Computed values

Formula, Space group, Case, Method, Remark, Surface energy γ [J m⁻²]
(210) Mg3NF3 surface, "Pm-3m, cubic", -, r²SCAN, -, 1.42
Bi2O2S, Pnnm, (110) surface, r2SCAN+rVV10, -, 0.77
KSnSb (potassium tin antimonide), "P63mc, hexagonal", (0001) face, r²SCAN, may be polar, 0.59
(11-3) double perovskite Sr2CaMoO6 surface, -, -, r²SCAN, -, 1.04
MgCrVO4 (magnesium chromium vanadium oxide), "Imma, orthorhombic", (001) face, r²SCAN, -, 1.49
(11-1) ordered CuAlTe1.5S0.5 surface, "C2, monoclinic", -, r²SCAN, -, 0.41
(111) CaGeN surface, "P4/nmm, tetragonal", -, r2SCAN+rVV10, -, 0.89
Al4SiC4, Pnma, (102) surface, r²SCAN, -, 2.04